Computed values

At the DFT (PBEsol) level, FeMn₄ (space group I4/m, No. 87) (remark: not the ground state; doubtful; without LO-TO splitting) shows a top optical phonon of 266 cm-1.

At the DFT (PBEsol) level, Pd7Zn (space group Fm-3m) shows a density of states within about 0.2 eV of the Fermi level of 1.505 states/eV per atom, a shear modulus (Hill average) of 59.91 GPa, a Young's modulus (Hill average) of 163.1 GPa, an elastic constant C11 of 244.6 GPa, an elastic constant C12 of 170.4 GPa and an elastic constant C44 of 82.58 GPa.

At the PET-OMat-S (machine-learned potential) level, LaAu4Sb (space group F-43m) shows a bulk modulus of 95 GPa.

At the DFT (r2SCAN) level, chalcopyrite-type BeSiP₂ shows a volume of 16.7 Å³/atom.

According to DFT (r2SCAN), ordered Cs₀.₅Na₀.₅S (space group Imm2, No. 44) (remark: doubtful: two programs disagree under PBEsol) has a hole mass (harmonic mean over directions) of 2.126 m_e.

According to MN15-L, Y2Cu2Te (space group P-6m2) has a density of states within about 0.2 eV of the Fermi level of 0.626 states/eV per atom.

According to DFT (r2SCAN), Al₄P₂AsSb (space group Amm2, No. 38) (-0.75% (001) biaxial strain) has a volume of 23.0 Å³/atom.

At the rVV10 level, ZrS2Br2 (space group C2/m) shows a lowest optical phonon at the zone centre (negative if imaginary) of 60.77 cm⁻¹.